Computed values

dihafnium sulfide in P6$_3$/mmc, #194, vanadium incorporated on the Hf sublattice, 1/16 substitution; DFT-LDA; spin polarisation of the electronic states near the Fermi level: 13.10 %
IrCs$_2$Cl$_4$IBr in I4mm, #107; DFT-LDA (remark: doubtful: it includes the strain energy of another functional's geometry); Cs$_2$IrCl$_4$Br$_2$–Cs$_2$IrCl$_4$I$_2$ mixing energy (I4/mmm endmembers as reference): 4.823 meV per atom
AlB2-type yttrium diboride; HSEsol; computed E$_g$: 0.00 eV [observed: band gap 0 eV (metallic, no gap)]
ZrLa$_6$O$_{12}$ in R$\bar{3}$, #148, neutral Zr-on-La antisite, supercell size: 38 atoms, reference: pure elements; DFT-LDA (remark: doubtful: it includes the strain energy of another functional's geometry); formation enthalpy: -1.99 eV
Rb2AgRhCl6 in Fm-3m; HSE12s; computed E$_g$: 2.56 eV
ordered Mg$_{0.5}$Cd$_{0.5}$Se$_{0.75}$Te$_{0.25}$ in C2, #5; HSE06 hybrid DFT; enthalpy of formation: -1.01 eV per atom
plutonium disilicide in P6/mmm, #191, neutral Si monovacancy, cell size N$_{atoms}$ = 36; DFT-LDA (remark: not the ground state; doubtful); total magnetization of the cell: 63.19 μB
Ca3PBr3 in Pm-3m; LAK; hole effective mass (harmonic mean over directions): 0.500 m_0
InCoIrHf in F$\bar{4}$3m, #216; DFT (PBEsol); magnetic moment: 0.26 μB per atom
SnAu$_4$Mg$_2$ in C2/m, #12, neutral Au monovacancy (next to 8 Au and 6 Mg), cell size N$_{atoms}$ = 42; AM05; electronic density of states near the Fermi level (within about 0.4 eV): 0.300 states/eV per atom
Al$_2$Ni, slab cut parallel to the (100) plane, t$_{film}$ ≈ 13 Å, surface ∥ parent {111}_cubic, outermost Al → Si; DFT (PBEsol); nearest-neighbor distance averaged over all atoms: 2.475 Å; vertical height h between the lowest and highest atoms: 10.74 Å; nearest-neighbor distance between a substituted site and the rest of the film: 2.595 Å
ZnCd$_2$S$_3$ in Cm, #8, As incorporated on the S sublattice (site 5 of 6), 1/18 substitution; HSE06 hybrid DFT (remark: doubtful: the cell isn't fully relaxed); computed maximum gap around the Fermi energy: 1.100 eV; computed energy gap between occupied and unoccupied states: 0.815 eV; total magnetization of the cell: 1 μB; largest on-site spin moment: 0.357 μB